Computed values

Compound & System & Functional & Bond length R(Ti–OH) [Å] & Shortest Ti–O(aqua) bond length [Å] & max. titanium–water bond length r(Ti–O$_{w}$) [Å] \\
\hline
[Ti(OH)(H$_{2}$O)$_{5}$]2+ (solvent: water) & S = 1/2 state in an octahedral environment & B3LYP-D4/C-PCM with no outer waters & 1.819 & 2.105 & 2.204 \\